We ran HISS on orthorhombic Pt4Ti (Imma) and found that its density of states within about 0.2 eV of the Fermi level is 0.497 states/eV per atom. We ran optB88-vdW on monoclinic La4MoS2SeTe8 (Cm) and found that its spin polarisation near the Fermi level is -10.28 % and its largest spin moment on one atom is 0.873 μB. When tetragonal FeHf4Pt(101) (P4/mcc) (slab thickness = 4.2 Å) is calculated with HSE06 hybrid DFT, the work function is 3.73 eV. When tetragonal C2SiTi (P-4m2) is calculated with r2SCAN meta-GGA, the lattice constant a is 3.190 Å and the lattice constant c is 4.616 Å. We ran MACE-MPA-0 (machine-learned potential) on a neutral Zn-on-Te antisite in Zn4S3Te (P-4m2) (32-atom cell, from the pure elements) and found that its formation energy is 2.22 eV. We ran DFT-LDA on the (110) surface of LiTaCoAl (F-43m) (4.2 Å film) and found that its work function is 3.43 eV. When a Sn_In center (site 1 of 2) in tetragonal FeIn2Rh4Zn (P4/mmm) (Sn doping level: 25%) is calculated with HSEsol, the density of states within about 0.4 eV of the Fermi level is 0.218 states/eV per atom, the spin polarisation near the Fermi level is -13.56 %, the net spin moment of the cell is 9.336 μB and the largest spin moment on one atom is 3.699 μB. When a Zn_Cd center (site 1 of 2) in monoclinic CdHgSSe (Pm) (1/8 substitution) is calculated with SevenNet-0 (machine-learned potential), the substitution energy is -0.20 eV. We ran TM on tetragonal Al6CuNi3Ru2 (P4mm) and found that its density of states within about 0.4 eV of the Fermi level is 0.424 states/eV per atom. When monoclinic CaIn2Ni2 (C2/m) is calculated with PET-OMat-S (machine-learned potential), the lowest optical phonon at the zone centre (negative if imaginary) is 108.5 cm⁻¹. We ran PET-MAD-S 1.6 (machine-learned potential) on a Sb_Pb center (site 3 of 5) in monoclinic Pb5S2SnTe4 (Pm) (1/10 substitution) and found that its substitution energy is 1.43 eV. We ran r2SCAN meta-GGA on Te substituting for Se (next to 1 Mn, 1 Nb and 2 V) in NbVMnSe4 (P1) (1 in 16) (remark: doubtful: the cells may differ in a second way, such as a distortion that only some of them made, so their differences needn't come from the stated change) and found that its density of states within about 0.4 eV of the Fermi level is 0.227 states/eV per atom.